DFT results

When a free-standing 3 nm thick (111) film of Mo (Im-3m) (33 atomic layers, 300 K, current along [1-21]) is calculated with PBEsol on rescaled r2SCAN geometries (remark: not checked against measurements), the G_ball/W is 20.6 G₀/nm, the area-specific ballistic conductance G_bal/A is 0.535 ×10¹⁵ S/m², the area-normalized ballistic conductance relative to bulk is 0.419 and the σ/σ_bulk (same constant τ) is 0.206.
We ran RPBE on rescaled r2SCAN geometries on a free-standing 0.52 nm thick (100) film of NbAs (I41md) (3 atomic layers, 300 K, current along [001]) (remark: not checked against measurements; very sensitive to the Fermi level) and found that its G_ball/W is 1.55 G₀/nm, its area-specific ballistic conductance G_bal/A is 0.229 ×10¹⁵ S/m², its area-normalized ballistic conductance relative to bulk is 10.3, its σ/σ_bulk (same constant τ) is 6.12 and its percentage of ballistic conductance carried by majority-spin electrons is 56 %.
We ran PBEsol on rescaled r2SCAN geometries on a free-standing 1.43 nm thick (100) film of copper (Fm-3m, #225) ([001] transport, 8 ML slab, 300 K) (remark: not checked against measurements) and found that its G_ball/W is 19.2 G₀/nm, its area-specific ballistic conductance G_bal/A is 1.04 ×10¹⁵ S/m², its area-normalized ballistic conductance relative to bulk is 0.934 and its σ/σ_bulk (same constant τ) is 0.889.
We ran DFT-r2SCAN on a free-standing 1.1 nm thick (100) film of cobalt monosilicide (P2_13, #198) (20-atomic-layer slab, both sides Co/Si-terminated and cleaved 0.87 Å above the next Co/Si plane, top side covered by an ordered F overlayer (5.2 atoms nm⁻²), at 300 K, current parallel to the more conductive in-plane <100> axis) (remark: not checked against measurements; magnetic here, unlike the bulk, perhaps spuriously; functionals differ widely on its moments) and found that its width-normalized ballistic conductance at ΔEF = -0.2 eV is 3.42 G₀/nm, its width-normalized ballistic conductance at ΔEF = -0.1 eV is 3.64 G₀/nm, its width-normalized ballistic conductance at ΔEF = +0.1 eV is 2.67 G₀/nm and its width-normalized ballistic conductance at ΔEF = +0.2 eV is 3.09 G₀/nm.